HSE06 hybrid DFT gives Sn on P's site in zinc-blende GaP (F-43m) (charge +1, spin 1, about C3v symmetry, nucleus: P with 4 Ga at 2.34 to 2.36 Å, 3.9 Å from the atom with the most spin, mean of 3 alike) (remark: the ground state is unsure; the isotropic part lacks core polarization) a ³¹P principal hyperfine coupling constant (smallest in magnitude) of -0.09 MHz, a ³¹P principal hyperfine coupling constant (intermediate in magnitude) of 0.33 MHz and a ³¹P HFC A_zz (principal value of largest magnitude) of 10.4 MHz.